Computed values

formula & space group & case & theory & remark & ΔE$_{sub}$ [eV] \\
\hline
tetragonal HfZrCu$_{2}$Sn$_{4}$ & P4mm, no. 99 & Sc$_{\mathrm{Zr}}$ defect, 1 in 4 & PET-OMat-S (machine-learned potential) & - & -0.21 \\
SnGe2SiSe8 & P2 & Al substituting for Ge (site 2 of 2), 1 in 8 & BEEF-vdW & doubtful: it includes the strain energy of another functional's geometry & -0.57 \\